First-principles data

ωB97M-V/SMD//B3LYP-D4 run on the aqueous cleavage of the Al-O bond of Al(OH)2(H2O)-OAl(OH)2(H2O) (a cluster model of Al2O3) by HCl, 3 further explicit waters, etchant at 1 mol/L, its parts already together, a path on which the metal first binds the new group (remark: this method missed its lab check; the vibrations don't confirm a saddle; includes the metal's uptake of water; the metal may hold too few waters; forms with a further bridge, which can be much lower, were left out) finished: electronic energy of the second saddle point (Al-O breaking) relative to the separated-reactant asymptote = -79.8 kJ/mol
ωB97M-V/SMD//B3LYP-D4 run on aqueous-phase reaction in which HO2⁻ oxidizes the Ge-Ge bond of the germanium model cluster Ge(GeH3)(OH)F-GeH3, 3 further explicit waters, etchant at 1 mol/L, multistep oxidation (remark: this method missed its lab check; probably too high, as this functional overestimates saddles with a long O-O bond) finished: electronic energy of the second transition state relative to the separated reactants (Ge-O forms, Ge-Ge breaks and O-O breaks) = 3.8 kJ/mol